DFT results

1. clean α-Al2O3(0001), surface Al atom (bonded to 3 O, and to F of the adsorbate; 0.4 Å above the adsorbate-free surface's top heavy atom) beside intact adsorbed BF3, coverage 0.73 per nm²: r2SCAN ΔSCF on r2SCAN+rVV10 geometries (remark: its lab check passed, but had no case like this; partly dissociated, with a bond stretched by over 18%) Al 2p3/2 binding energy shift relative to the substrate peak 0.56 eV, Al 2p3/2 XPS shift due to initial-state effects, measured from the substrate's own peak -0.02 eV, screening component of the substrate-referenced aluminum 2p3/2 binding-energy shift 0.58 eV
2. bare RuAl(110), surface Al atom (bonded to 6 Ru, and to 2 O of the adsorbate; 0.2 Å above the adsorbate-free surface's top heavy atom) beside reacted O2 (split into 2 × O (on Al and Ru)), coverage 1.00 per nm²: PBEsol ΔSCF on r2SCAN+rVV10 geometries (remark: its lab check passed, but had no case like this; other products may be lower) Al 2p3/2 binding energy shift relative to the substrate peak 0.77 eV
3. gaseous aluminium monochloride (AlCl), Al atom (bonded to Cl), isolated molecule: HSE06 ΔSCF on r2SCAN+rVV10 geometries (remark: its lab check passed, but lacked some of these elements) Al 2p3/2 core-level shift with respect to Al bound to 3 Cl atoms in gaseous AlCl3 -0.67 eV
4. bare NiAl(110) surface, surface Al atom (bonded to 6 Ni and 3 Al, and to Cl of the adsorbate; 0.2 Å above the adsorbate-free surface's top heavy atom; one of 4 alike) beside reacted SnCl4 (split into Cl3Sn (on Al and Ni) and Cl (on Al and Ni)), coverage 1.08 per nm²: r2SCAN ΔSCF on r2SCAN+rVV10 geometries (remark: its lab check passed, but had no case like this; other products may be lower) Al 2p3/2 binding energy shift relative to the substrate peak 0.38 eV, Al 2p3/2 XPS shift due to initial-state effects, measured from the substrate's own peak 0.46 eV, screening component of the substrate-referenced aluminum 2p3/2 binding-energy shift -0.08 eV
5. bare AlN(10-10) surface, Al atom (bonded to 3 C, and to N of the surface) of intact adsorbed AlMe3, coverage 1.08 per nm²: HSE06 ΔSCF on r2SCAN+rVV10 geometries (remark: its lab check passed, but had no case like this; at best metastable, as a reacted form is lower) Al 2p3/2 binding energy shift relative to the substrate peak 0.33 eV
6. hydroxylated wurtzite ZnO(0001) (5.6 bridging OH/nm²), Al atom (in C2H6Al; bonded to 2 C, and to 2 O of the surface) of reacted AlMe2Cl (split into C2H6Al (on O) and Cl (on Zn)), coverage 0.92 per nm²: r2SCAN ΔSCF on r2SCAN+rVV10 geometries (remark: not checked against measurements; the slab has an unscreened polarization field; other products may be lower) ΔEB(Al 2p3/2) relative to gaseous Me2AlCl (reference Al bound to 2 C and Cl) -4.51 eV, initial-state part of the Al 2p3/2 shift (relative to Al bonded to 2 C and Cl in gaseous AlMe2Cl) -3.28 eV, final-state (screening) part of the Al 2p3/2 shift (relative to Al bonded to 2 C and Cl in gaseous AlMe2Cl) -1.23 eV
7. a-SiO2 (4.1 F/nm²), Al atom (in CH3AlCl; bonded to C and Cl, and to 2 O of the surface) of reacted AlMe2Cl (split into CH3AlCl (on O) and CH3 (on Si)), coverage 0.69 per nm²: r2SCAN ΔSCF on r2SCAN+rVV10 geometries (remark: not checked against measurements; one small patch, and a learned potential made the glass; the surface is metastable, as it has a lower form; other products may be lower) ΔEB(Al 2p3/2) relative to gaseous Me2AlCl (reference Al bound to 2 C and Cl) -0.04 eV, initial-state part of the Al 2p3/2 shift (relative to Al bonded to 2 C and Cl in gaseous AlMe2Cl) 0.70 eV, final-state (screening) part of the Al 2p3/2 shift (relative to Al bonded to 2 C and Cl in gaseous AlMe2Cl) -0.74 eV
8. half-monolayer (2×1) phase of O in triply coordinated sites on Mo(110), Al atom (bonded to 3 Cl, and to O of the surface) of intact adsorbed AlCl3, coverage 0.89 per nm²: r2SCAN ΔSCF on r2SCAN+rVV10 geometries (remark: not checked against measurements; at best metastable, as a reacted form is lower) Al 2p3/2 chemical shift from aluminum bonded to 3 Cl in the free AlCl3 molecule, vacuum-referenced by adding the adsorbate-free surface's work function -2.44 eV, initial-state Al 2p3/2 CLS vs Al bonded to 3 Cl in AlCl3(g), after adding Φ of the adsorbate-free surface -0.27 eV, final-state (FS) term of the Al 2p3/2 CLS (ref. Al bound to 3 Cl in AlCl3 gas, adsorbate-free surface WF added) -2.17 eV
9. pristine NiSi(010) in the Pnma setting with b as the smallest lattice parameter, Al atom (bonded to 3 H and N, and to 2 Ni and Si of the surface) of intact adsorbed AlH3(NMe3), coverage 0.89 per nm²: PBEsol ΔSCF on r2SCAN+rVV10 geometries (remark: not checked against measurements; the thin slab distorts; the surface is metastable, as it has a lower form; at best metastable, as a reacted form is lower) core-level Al 2p3/2 binding-energy shift (relative to Al bonded to 3 H and N in gaseous AlH3(NMe3), after adding the adsorbate-free surface's work function) 0.04 eV
10. bare amorphous InGaZnO4, Al atom (bonded to 3 C, and to O of the surface) of intact adsorbed AlMe3, coverage 0.86 per nm²: HSE06 ΔSCF on r2SCAN+rVV10 geometries (remark: not checked against measurements; one small patch, and a learned potential made the glass; at best metastable, as a reacted form is lower) Al 2p3/2 BE shift from Al bound to 3 C in gas-phase TMA -0.55 eV
11. OH/H-terminated Si(100)-(2×1) (one of each per dimer, all OH on the same side of the dimer row), Al atom (bonded to 3 Cl, and to O of the surface) of intact adsorbed AlCl3, coverage 0.85 per nm²: PBEsol ΔSCF on r2SCAN+rVV10 geometries (remark: not checked against measurements) Al 2p3/2 core-level shift with respect to Al bound to 3 Cl atoms in gaseous AlCl3 -3.01 eV
12. β-Si3N4(0001) slab terminated by 6.0 NH2 and 6.0 NH per square nanometer of surface, Al atom (bonded to 3 C, and to N of the surface) of intact adsorbed AlEt3, coverage 0.67 per nm²: r2SCAN ΔSCF on r2SCAN+rVV10 geometries (remark: not checked against measurements) Al 2p3/2 CLS (reference: Al coordinated to 3 C in a free Et3Al molecule) -3.13 eV, initial-state part of the Al 2p3/2 shift (relative to Al bonded to 3 C in gaseous AlEt3) -1.99 eV, final-state (screening) part of the Al 2p3/2 shift (relative to Al bonded to 3 C in gaseous AlEt3) -1.14 eV
13. H:Si0.5Ge0.5(100)-(2×1) with both atoms of every dimer singly H-terminated, Al atom (bonded to H and 3 Cl) of intact adsorbed AlCl3, coverage 0.82 per nm²: HSE06 ΔSCF on r2SCAN+rVV10 geometries (remark: not checked against measurements; one random arrangement of the alloy) Al 2p3/2 core-level shift with respect to Al bound to 3 Cl atoms in gaseous AlCl3 -3.01 eV